Calculated properties

VASP (PBEsol, Makov-Payne) run on HfO2 with a four-coordinated vacancy next to scandium under Δμ(O) = −1 eV conditions finished: relaxation energy of the first added electron = 1.07 eV, optical ionisation energy of the first captured electron = 2.54 eV
VASP (HSE06 single points, Freysoldt) run on monovacancy in ZrO2 (CN = 4 site, Δμ(O) = −4 eV) finished: relaxation energy of the first added electron = 1.25 eV, optical ionisation energy of the first captured electron = 3.23 eV, binding energy E_b = 0.000 eV